First-principles data

r2SCAN on HSE06 geometries run on C in Fd3̄m, vacancy neighboring substitutional Al, charge 0, spin 1/2, about Cs symmetry, nucleus: C with 4 C at 1.54 to 1.56 Å, 2.46 Å from the atom with the most spin finished: Voronoi atomic spin population ρ = 0.020 electrons
HSE06 run on monoclinic HfO2 in P21/c, W on Hf's site next to interstitial H, charge 0, spin 1/2, about C1 symmetry, nucleus: W with 1 H at 1.64 Å and 7 O at 2.01 to 2.23 Å, part of the defect and with the most spin finished: Voronoi atomic spin population ρ = 0.784 electrons, PAW-sphere s spin population of the atom = 0.037 electrons, integrated p spin density inside the atomic PAW sphere = 0.002 electrons, d-projected spin magnetization within the atom's PAW sphere = 0.771 electrons
PBEsol on HSE06 geometries run on Ge, substitutional C neighboring substitutional Bi, at the measured lattice, charge 0, spin 1/2, about C3v symmetry, nucleus: Bi with 1 C at 2.56 Å and 3 Ge at 2.71 to 2.72 Å, part of the defect, 2.56 Å from the atom with the most spin finished: Voronoi atomic spin population ρ = 0.061 electrons
DD-PBE0 on HSE06 geometries run on diamond cubic Si in Fd-3m, Ag on Si's site, charge +1, spin 1, about Cs symmetry, nucleus: Si with 4 Si at 2.35 to 2.38 Å, 6.75 Å from the atom with the most spin, mean of 2 alike (remark: the ground state is unsure) finished: Voronoi atomic spin population ρ = 0.021 electrons
r2SCAN on HSE06 geometries run on 4H-SiC, vanadium atom occupying a Si lattice site neighboring a Cl atom occupying a C lattice site, 4H polytype, charge -1, spin 3/2, on the hexagonal site of C and the hexagonal site of Si, about Cs symmetry, nucleus: Si with 4 C at 1.85 to 1.90 Å, 2.78 Å from the atom with the most spin, mean of 2 alike finished: Voronoi atomic spin population ρ = 0.069 electrons
DD-PBE0 on HSE06 geometries run on cubic Y2O3 in Ia-3, F on O's site next to Zr on Y's site, charge +1, spin 1/2, on the Y site with 6 O at a mean 2.28 Å, about C1 symmetry, nucleus: Y with 6 O at 2.24 to 2.33 Å, 3.62 Å from the atom with the most spin finished: Voronoi atomic spin population ρ = 0.065 electrons
HSE06 run on GaAs, vacancy on the Ga sublattice neighboring a Te atom occupying an As lattice site, charge -1, spin 1/2, about Cs symmetry, nucleus: Te with 3 Ga at 2.63 to 2.65 Å, part of the defect, 3.71 Å from the atom with the most spin (remark: sensitive to the k-mesh) finished: Voronoi atomic spin population ρ = 0.010 electrons, integrated p spin density inside the atomic PAW sphere = 0.006 electrons, d-projected spin magnetization within the atom's PAW sphere = 0.002 electrons
r2SCAN on HSE06 geometries run on HfZrO₄ in Pc, Y atom occupying a Zr lattice site neighboring an Y atom occupying a Hf lattice site, polar orthorhombic phase, Hf and Zr in alternate (001) planes, charge -1, spin 1/2, about C1 symmetry, nucleus: Y with 7 O at 2.20 to 2.34 Å, part of the defect, 3.9 Å from the atom with the most spin (remark: this charge is never the stable one) finished: Voronoi atomic spin population ρ = -0.001 electrons
PBEsol on HSE06 geometries run on zircon-type HfSiO₄, H at an interstitial site neighboring a P atom occupying a Si lattice site, charge -1, spin 1/2, about C1 symmetry, nucleus: Si with 4 O at 1.63 to 1.64 Å, 3.32 Å from the atom with the most spin (remark: this charge is never the stable one) finished: Voronoi atomic spin population ρ = 0.021 electrons
r2SCAN on HSE06 geometries run on GaP, Si atom occupying a Ga lattice site neighboring an O atom occupying a P lattice site, charge +1, spin 1/2, about Cs symmetry, nucleus: Ga with 3 P at 2.33 to 2.36 Å, with the most spin, mean of 2 alike (remark: this charge is never the stable one) finished: Voronoi atomic spin population ρ = 0.237 electrons
r2SCAN on HSE06 geometries run on monoclinic ZrO₂ in P2₁/c, Y atom occupying a Zr lattice site neighboring a Nb atom occupying a Zr lattice site, charge -1, spin 1/2, about C1 symmetry, nucleus: O with 3 Zr at 2.12 to 2.29 Å and 1 Nb at 2.20 Å, 2.2 Å from the atom with the most spin finished: Voronoi atomic spin population ρ = 0.030 electrons
HSE06 run on rutile GeO₂, Os atom occupying a Ge lattice site, charge +1, spin 3/2, about D2h symmetry, nucleus: Os with 6 O at 1.93 to 1.94 Å, part of the defect and with the most spin (remark: the ground state is unsure) finished: Voronoi atomic spin population ρ = 2.064 electrons, PAW-sphere s spin population of the atom = 0.121 electrons, integrated p spin density inside the atomic PAW sphere = 0.016 electrons, d-projected spin magnetization within the atom's PAW sphere = 2.099 electrons, f-orbital spin population in the atom's PAW sphere = -0.023 electrons